AgAsCl6Fr2 in Fm-3m, cubic, ε_biax = -2.4% in the (001) plane by PET-MAD-S 1.6+D3(BJ) (machine-learned potential) → energy relative to the unstrained structure 8.637 meV/atom, average in-plane stress (σxx + σyy)/2 (tensile > 0) -2.180 GPa